Simulation summary

| formula | case | method | remark | result |
|---|---|---|---|---|
| α-quartz SiO2(10-10) with 7.6 vicinal silanols per nm², after replacing 7.6 OH per nm² by F | 1.31 nm² cell | r2SCAN+rVV10 | - | mean QTAIM (Bader) atomic charge in the starting surface, surface Si subsequently bonded to 1 added F 3.36 e; mean net atomic charge (Bader) after modification, surface Si with 1 added F neighbours 3.37 e; mean Si–O back-bond length before modification, for back bonds that stay intact, surface Si bonded to 1 of the added F 1.616 angstrom; final mean length of surviving Si–O back bonds at surface Si coordinated by 1 added F 1.610 angstrom |
| Mg in place of one Si atom 0.3 Å below the Si-terminated C49-TiSi2(021) surface | axes a < c < b | r2SCAN+rVV10 on rescaled rev-vdW-DF2 geometries | the same calculation in rev-vdW-DF2 missed its lab check on pure metals; the real surface would probably be partly covered by its own adatoms | E_sub (Mg replacing Si, solid Mg and Si as references) 0.13 eV; segregation energy relative to the equivalent site 5.1 Å below the surface (negative if this site is favored) -1.04 eV |